crystal & symmetry & system & functional & remark & N(E) within ~0.4 eV of E$_{F}$ [states/eV per atom] \\
\hline
NiCu$_{2}$Al & Cm, no. 8 & neutral aluminum vacancy ($\mathrm{V_{Al}}$), 36-atom supercell & r²SCAN & - & 0.526 \\
Sc$_{2}$CrC$_{2}$ & C2/m, no. 12 & - & GGA-PBEsol & - & 0.600 \\
4Hb-tantalum diselenide & P6$_{3}$/mmc, no. 194 & substitutional antimony on the selenium site ($\mathrm{Sb_{Se}}$) (site 2 of 2), substituted fraction x = 1/32 & BEEF-vdW & doubtful: the cells may differ in a second way, such as a distortion that only some of them made, so their differences needn't come from the stated change & 0.566 \\
Ti6CoIn2 & P-62m & Pb substituting for In, 1 in 6 & LDA & - & 1.316 \\
Pd$_{2}$AuSn & P4/mmm, no. 123 & neutral gold vacancy ($\mathrm{V_{Au}}$), 32-atom supercell & GGA-PBEsol & - & 0.475 \\
SrCu$_{2}$O$_{3}$ & Cmmm, no. 65 & substitutional fluorine on the oxygen site ($\mathrm{F_{O}}$) (3-fold site), 8.33% F doping & r2SCAN+SOC & - & 0.301 \\
CaZn$_{2}$Al$_{2}$ & I4/mmm, no. 139 & neutral calcium vacancy ($\mathrm{V_{Ca}}$), 25-atom supercell & HSE & - & 0.326 \\
Ta$_{4}$WC$_{2}$N$_{3}$ & Cm, no. 8 & neutral tantalum vacancy ($\mathrm{V_{Ta}}$) (next to 4 C and 2 N), 30-atom supercell & HSE & - & 0.252 \\